First-principles data

r2SCAN+U+rVV10 and HSE06 predicts that NH4VO(PO4)·H2O in P21 has a square of the largest thickness-shear coupling factor k of 9.1 %, a maximum effective transverse piezoelectric stress constant of a clamped thin film of 0.35 C m⁻² and a highest figure of merit for piezoelectric energy harvesting of 2.1 GPa.